{"compound": "SiHCl3* → SiHCl2* + Cl* on the Si-terminated tetragonal MoSi2(112) surface with 1.8 C6H6/nm² preadsorbed", "system": "1.65 nm² cell", "method": "RPBE//rev-vdW-DF2", "remark": "an adsorbed state may be short-lived; a lower path may have been missed; the saddle is mainly another motion than the bond's breaking", "E_a,rev (from separately adsorbed products) [eV]": 1.47}